Calculated properties

When Cr(CO)6 adsorbed on TiN(111) with a full monolayer of NH at the next N lattice sites (adsorbed without dissociation, 1.08/nm²) is calculated with r2SCAN+rVV10 (remark: an idealized termination), the minimum non-bonding separation of adsorbate O from surface H is 2.47 angstrom.